At the HSE06 level, In2 Mn1 S2 Se2 in P1 shows a lowest optical phonon frequency at Γ (imaginary shown as negative) of 71.72 cm^-1. At the PBEsol level, KAg2SbSe3S in Cm shows a lowest optical phonon frequency at Γ (imaginary shown as negative) of 28.70 cm^-1.